Calculated properties

1. CH<sub>3</sub>C(CH)N adsorbate on Co(0001): rev-vdW-DF2 smallest bond length between C of the adsorbate and Co of the surface 1.94 Å, smallest bond length between N of the adsorbate and Co of the surface 1.85 Å, longest carbon-hydrogen bond length in the adsorbate 1.11 Å, maximum C-C bond length within the adsorbate 1.50 Å, C–N bond distance in the adsorbate 1.38 Å
2. CH<sub>3</sub>C(CH)O* on Al/Co-terminated CoAl(110): rev-vdW-DF2 smallest bond length between C of the adsorbate and Co of the surface 1.96 Å, smallest bond length between C of the adsorbate and Al of the surface 2.19 Å, smallest bond length between O of the adsorbate and Al of the surface 1.84 Å, longest carbon-hydrogen bond length in the adsorbate 1.12 Å, maximum C-C bond length within the adsorbate 1.50 Å, C–O bond distance in the adsorbate 1.33 Å
3. CHNC(CH3)NC adsorbed on Co/Si-terminated CoSi(100): rev-vdW-DF2 smallest bond length between C of the adsorbate and Co of the surface 1.75 Å, smallest bond length between N of the adsorbate and Co of the surface 1.88 Å, smallest bond length between C of the adsorbate and Si of the surface 1.90 Å, longest carbon-nitrogen bond length in the adsorbate 1.39 Å, C–C bond length in the adsorbate 1.49 Å
4. surface-bound CH<sub>2</sub>CHCHC on silicon-terminated CoSi<sub>2</sub>(111): rev-vdW-DF2 smallest bond length between C of the adsorbate and Co of the surface 1.83 Å, smallest bond length between C of the adsorbate and Si of the surface 1.85 Å, maximum C-C bond length within the adsorbate 1.47 Å, longest carbon-hydrogen bond length in the adsorbate 1.10 Å